At the ωB97M-V//ωB97X-D3(BJ) level, the homogeneous gas reaction in which MoCl4 and Si2H6 swap ligands to yield MoHCl3 and SiH3SiH2Cl (remark: not checked against measurements) shows a molar reaction enthalpy ΔrH at T = 298 K of 12.3 kJ mol⁻¹, a Gibbs free energy of the products relative to the reactants at 100 °C and 1 bar of 1.6 kJ mol⁻¹, a Gibbs free energy of the products relative to the reactants at 200 °C and 1 bar of -1.6 kJ mol⁻¹, a Gibbs free energy of the products relative to the reactants at 300 °C and 1 bar of -4.8 kJ mol⁻¹ and a Gibbs free energy of the products relative to the reactants at 400 °C and 1 bar of -8.0 kJ mol⁻¹. At the rev-vdW-DF2//PBE0-D3(BJ) level, the gas-phase reaction AlHBr2 → AlHBr + Br (remark: not checked against measurements) shows an enthalpy change for the reaction at 298 K of 401.7 kJ mol⁻¹. At the CCSD(T)//PBE0-D3(BJ) level, the gas-phase reaction SiCl2(CH3)2 → SiClCH3 + CH3Cl (remark: not checked against measurements) shows an enthalpy change for the reaction at 298 K of 365.2 kJ mol⁻¹. At the r²SCAN-D4//ωB97X-D3(BJ) level, the gas-phase ligand exchange SiHCl3 + Si2H6 → SiH2Cl2 + SiH3SiH2Cl (remark: not checked against measurements) shows a molar reaction enthalpy ΔrH at T = 298 K of 10.7 kJ mol⁻¹. At the r²SCAN-D4//ωB97X-D3(BJ) level, the gas-phase reaction HfCpCl3 + SiH3OH → Hf(OSiH3)Cl3 + CpH (second reactant: a molecular model of a lone silanol, in its smallest model; surface modeled: silica) (remark: not checked against measurements) shows a molar reaction enthalpy ΔrH at T = 298 K of -1.9 kJ mol⁻¹. At the r²SCAN-D4//ωB97X-D3(BJ) level, the gas-phase reaction Al(CH3)3 + Si(OOH)(OSiH3)3 → Al(OOSi(OSiH3)3)(CH3)2 + CH4 (second reactant: a molecular model of a hydroperoxide; surface modeled: silica) (remark: not checked against measurements; the new group bends back onto the metal, which a surface may not allow) shows a molar reaction enthalpy ΔrH at T = 298 K of -198.0 kJ mol⁻¹. According to r²SCAN-D4//PBE0-D3(BJ), the gas-phase reaction PH2(tBu) + NH3 → PH2(NH2) + isobutane (remark: not checked against measurements) has a ΔH(298 K) of reaction of 2.2 kJ mol⁻¹. According to PBE0-D3(BJ)//ωB97X-D3(BJ), the gas-phase reaction MoO2Br2 + SiH3OSiOSiH3 → MoO2(SiBr(OSiH3)2)Br (second reactant: a molecular model of a twofold Si, which is a silylene; surface modeled: silica) (remark: not checked against measurements; a species has a lower, rearranged form) has a molar reaction enthalpy ΔrH at T = 298 K of -134.2 kJ mol⁻¹. At the r²SCAN-D4//PBE0-D3(BJ) level, the gas-phase reaction SeH(tBu) → Se + isobutane (remark: not checked against measurements) shows a ΔH(298 K) of reaction of 169.9 kJ mol⁻¹. According to PBE0-D3(BJ)//ωB97X-D3(BJ), the homogeneous gas reaction in which MoF6 and Al(C2H5)3 swap ligands to yield Mo(C2H5)F5 and Al(C2H5)2F (remark: not checked against measurements) has a molar reaction enthalpy ΔrH at T = 298 K of -96.2 kJ mol⁻¹. According to ωB97M-V//PBE0-D3(BJ), the gas-phase reaction SiCl2(CH3)2 → C2H6 + SiCl2 (remark: not checked against measurements) has an enthalpy change for the reaction at 298 K of 209.6 kJ mol⁻¹. At the PBE0-D3(BJ)//ωB97X-D3(BJ) level, the homogeneous gas reaction in which Al(CH3)3 and AlI3 swap ligands to yield Al(CH3)2I and Al(CH3)I2 (remark: not checked against measurements) shows a molar reaction enthalpy ΔrH at T = 298 K of -30.3 kJ mol⁻¹.